## BaIn [Pm-3m]
r²SCAN results
computed band gap E_g: 0.00 eV

## NaSi [C2/c]
GW (G0W0@r²SCAN) results
computed band gap E_g: 2.05 eV